Computed values

(001) monoclinic RbV3O8 surface (P2_1/m), top layer Rb, then 2 O by r2SCAN meta-GGA → mean in-plane tensile surface stress 0.2 N/m
orthorhombic ordered Cd0.5Zn0.5S (Pna2_1), S-on-Zn antisite (S_Zn) by HSE06 hybrid DFT → trap level E_t − E_v (+2/+1) 0.25 eV, trap depth E_c − E_t (+2/+1) 2.44 eV, trap level E_t − E_v (+1/0) 0.73 eV, trap depth E_c − E_t (+1/0) 1.96 eV, trap level E_t − E_v (0/−1) 1.99 eV, trap depth E_c − E_t (0/−1) 0.70 eV
triclinic Li4WO5 (P-1), interstitial O (O_i), in the growth environment that most promotes this defect by r²SCAN with HSE06 band edges (remark: further charges may be stable) → defect formation energy ΔH_D,q (q = +3, E_F = E_V) 0.32 eV, defect formation energy ΔH_D,q (q = +2, E_F = E_V) 0.77 eV, defect formation energy ΔH_D,q (q = +1, E_F = E_V) 1.40 eV, defect formation energy ΔH_D,q (q = 0, E_F = E_V) 3.17 eV, defect formation energy ΔH_D,q (q = -1, E_F = E_V) 7.10 eV, defect formation energy ΔH_D,q (q = -2, E_F = E_V) 10.89 eV
(20-21) trigonal LuCuS2 surface (P3m1), top layer S, then Cu, from the bulk band edges by r2SCAN meta-GGA → ionization energy 5.49 eV
bixbyite In2O3 (Ia-3), Ge on In's site next to interstitial H by HSE06 hybrid DFT → E_b (Ge_In^{•} + H_i^{•} ⇌ (Ge_In-H_i)^{••}, energy cost of separating the pair) -0.14 eV
anorpiment (arsenic trisulfide) (P-1), O replacing S (O_S), atomic position 2i: 0.24, 0.38, 0.25 by r²SCAN+rVV10 with HSE06 band edges → trap level E_t − E_v (0/−2) 2.49 eV, trap depth E_c − E_t (0/−2) 0.15 eV
tetragonal rutile tin dioxide, Zn replacing Sn (Zn_Sn) by HSE06 hybrid DFT → zero-phonon energy for electron capture at a centre of charge -1 1.72 eV, reorganisation energy λ for electron capture by a centre of charge -1 0.61 eV, mean energy of the phonons coupled to electron capture by a center of charge -1 66 meV, Huang–Rhys factor (lower bound) for electron capture in the -1 charge state 9.3, classical barrier for nonradiative electron capture in the -1 charge state 0.50 eV, emission peak energy for radiative electron capture in charge state -1 1.11 eV
K2(H6TeO6)(SeO4) (C2/c), (111) surface, ending in KH2 over K by r2SCAN meta-GGA → E_surf 0.28 J/m^2
(100) orthorhombic CaMgAu surface (Pnma), top layer Ca, then Mg by r2SCAN meta-GGA → surface relaxation Δz of the outer Ca atoms (relative to the slab center, outward positive) -0.13 Å
hexagonal pentaniobium trisilicide (P6_3/mcm), dilute limit of Ni doping by r2SCAN meta-GGA (remark: it replaces Si) → solution energy at the solubility limit 0.76 eV, solute relaxation volume -1.1 Å³ per solute atom
(001) 6-manganese tetraphosphide surface (P-1), top layer P, then P and Mn, from the bulk band edges by r2SCAN meta-GGA → electron affinity (EA) 4.68 eV
BiRhSe (P213), Cl on Se's site by HSE06 hybrid DFT (remark: further charges may be stable) → trap level E_t − E_v (+1/0) 0.68 eV, trap depth E_c − E_t (+1/0) 0.02 eV